Calculated properties

DFT (PBEsol) run on YPdAs2 in C2/m, neutral H interstitial, 32-atom cell (remark: doubtful: it relaxed to a cell whose proportions differ from the given one's by over 8%) finished: DOS near E_F (about ±0.4 eV) = 0.586 states/eV per atom